Simulation summary

Crystal  Space group  Theory  ΔH_f [eV/atom]
Cd6SeS3Te2  #5  r²SCAN  -0.7